Computed values

Calculations on MgCu<sub>2</sub>Si (P6<sub>3</sub>/mmc) with SCAN yield an average DOS within approximately ±0.4 eV of the Fermi level of 0.182 states/eV per atom.
Calculations on ordered Ta<sub>0.5</sub>Nb<sub>0.5</sub>C (P-6m2) with PBE yield an enthalpy of formation of -0.22 eV/atom.
Calculations on ordered MgSn<sub>0.5</sub>Ge<sub>0.5</sub>O<sub>3</sub> (Cm) (superlattice period 1 + 1) with SevenNet-l3i5 (machine-learned potential) yield an enthalpy of formation of -1.96 eV/atom.
Calculations on a free-standing 2D crystal of tantalum disulfide (TaS<sub>2</sub>) (two monolayers stacked with a 180° twist, sulfur above tantalum) with rSCAN yield an average DOS within approximately ±0.2 eV of the Fermi level of 0.726 states/eV per atom.
Calculations on a free-standing 2D crystal of ordered InSe<sub>0.5</sub>S<sub>0.5</sub> with PBE+D3(BJ) yield a lattice constant a of 3.944 Å, an average nearest-neighbor distance of 2.597 Å and a thickness d from the bottommost to the topmost atom of 5.287 Å.
With RPBE, we obtain for CuPt-ordered Ga<sub>0.5</sub>Al<sub>0.5</sub>As an orientationally averaged effective hole mass (harmonic average) of 0.162 m0.
With PET-OMat-S (machine-learned potential), we obtain for CsSnIBr<sub>2</sub> perovskite (P4/mmm) a mean atomic volume of 44.0 Å3/atom.
With PBEsol, we obtain for HfZnCd (Pma2) (superlattice period 2 + 2) a Cd–neighbour distance averaged over the 6 closest atoms of 2.714 Å.
Calculations on ordered Cd<sub>0.75</sub>Hg<sub>0.25</sub>Se<sub>0.5</sub>Te<sub>0.5</sub> (P3m1) with PET-MAD-S 1.6 (machine-learned potential) yield a K<sub>0</sub> of 42 GPa.
Calculations on NbSSe (R3m) with PBE+D3(BJ) yield an average DOS within approximately ±0.4 eV of the Fermi level of 0.693 states/eV per atom.
Calculations on InAlO3 (Cm) with SevenNet-0 (machine-learned potential) yield a Θ<sub>D</sub> (elastic) of 362.9 K.
With PET-MAD-S 1.6+D3(BJ) (machine-learned potential), we obtain for a free-standing 2D crystal of ordered In<sub>0.5</sub>Ga<sub>0.5</sub>Te (bilayer, parallel stacking, Te above a hollow site) an adhesion energy between the two layers of 0.269 J/m^2.
With PBE, we obtain for Ti<sub>2</sub>AlN (P6<sub>3</sub>/mmc) a lattice constant a of 2.995 Å, a cell parameter along the c axis of 13.64 Å, a ρ of 4.285 g cm⁻³, an average nearest-neighbor distance of 2.272 Å and a N–neighbour distance averaged over the 6 closest atoms of 2.085 Å. In the lab, it shows a = 2.99, c = 13.61 Å and a density of 4.31 g/cm³ (hexagonal H phase, 298 K, calculated from lattice parameters).
Calculations on a sheet of InGaS2 (two layers, parallel, S over Ga) with PBE+D3(BJ) yield an adhesion energy between the two layers of 0.282 J/m^2.
Calculations on a free-standing 2D crystal of zirconium disulfide (ZrS<sub>2</sub>) (2L, θ = 180°, S atop S) with r2SCAN+rVV10 yield an ionization potential of 6.71 eV.
Calculations on ScInGa<sub>2</sub>O<sub>6</sub> (P-3m1) (superlattice period 1 + 1) with WC yield an enthalpy of formation of -2.26 eV/atom.
With LDA, we obtain for cubic BaCl2 (Fm-3m) a K<sub>0</sub> of 40 GPa. In the lab, BaCl2 (Pnma) shows a bulk modulus of 47.2 GPa.
Calculations on RuPtNi<sub>2</sub>Si<sub>2</sub>Ge<sub>2</sub> (P1) (superlattice period 2 + 2) with revPBE yield an average DOS within approximately ±0.4 eV of the Fermi level of 0.330 states/eV per atom.
With TPSS, we obtain for FeCoSb<sub>2</sub>PS (Pm) (superlattice period 1 + 1) (remark: doubtful: it includes the strain energy of another functional's geometry) an enthalpy of formation of -0.26 eV/atom.
With HSE06@PBE, we obtain for a sheet of Ga2SeS (remark: doubtful) an electron affinity (EA) of 3.30 eV.
Calculations on Ru<sub>2</sub>Co<sub>3</sub>Ni<sub>3</sub> (P-4m2) with PBE yield an average DOS within approximately ±0.4 eV of the Fermi level of 1.372 states/eV per atom, a near-E<sub>F</sub> spin polarization of -16.24 % and a maximum spin magnetic moment on a single atom of 1.642 μB.
Calculations on YInOSe (Pmm2) with PBE yield an enthalpy of formation of -1.61 eV/atom.
Calculations on a free-standing 2D crystal of PbSb<sub>2</sub>Te<sub>4</sub> with MACE-MPA-0 (machine-learned potential) (remark: doubtful: it includes the strain energy of another functional's geometry) yield an enthalpy of formation of -0.22 eV/atom.
With HSE06, we obtain for HfSi<sub>2</sub>C<sub>3</sub> (P6<sub>3</sub>mc) a calculated band-gap energy of 1.73 eV.
Calculations on a free-standing 2D crystal of HfSTe (2L, θ = 180°, Te atop Te) with PBE yield an electron work function of 4.86 eV.
With PBE, we obtain for zinc-blende GaP (F-43m) a lattice constant a of 5.510 Å, a ρ of 3.998 g cm⁻³, an average nearest-neighbor distance of 2.386 Å and a Ga–neighbour distance averaged over the 4 closest atoms of 2.386 Å. In experiments on GaP (F-43m), a = 5.449 Å (cubic, 300 K) and the density is 4.138 g/cm³ (zinc blende).
Calculations on a sheet of SiSSe (two layers, parallel, Se over Se) with r2SCAN+D3(BJ) (remark: doubtful) yield an electron affinity (EA) of 5.49 eV.
With PBE, we obtain for MgZnSi2O6 (Cm) (1 + 1 superlattice) (remark: doubtful) an orientationally averaged effective hole mass (harmonic average) of 3.205 m0.
Calculations on SnPbSSe (P3m1) (superlattice period 1 + 1) with PET-MAD-S 1.6 (machine-learned potential) yield an enthalpy of formation of -0.50 eV/atom.
Calculations on ordered Ti<sub>2</sub>Al<sub>0.5</sub>In<sub>0.5</sub>N (P-6m2) (superlattice period 1 + 1) with PET-MAD-S 1.6 (machine-learned potential) yield a Hill shear modulus of 104.6 GPa, a VRH-averaged elastic modulus E of 250.5 GPa, a maximum zone-centre phonon frequency ω<sub>max</sub> of the modelled cell of 581.3 cm-1, a Poisson's ratio (Voigt–Reuss–Hill average) of 0.197, a longitudinal acoustic velocity (polycrystalline average) of 7.140 km s⁻¹ and a transverse sound velocity v<sub>t</sub> of the polycrystalline aggregate of 4.386 km s⁻¹.
With PBE, we obtain for ZrTiSiGe (P21) (2 + 2 superlattice) a calculated band-gap energy of 0.00 eV.
With GLLB-SC, we obtain for MgGeAsP (I2<sub>1</sub>2<sub>1</sub>2<sub>1</sub>) (superlattice period 1 + 1) a conduction-band effective mass of 0.43 m0.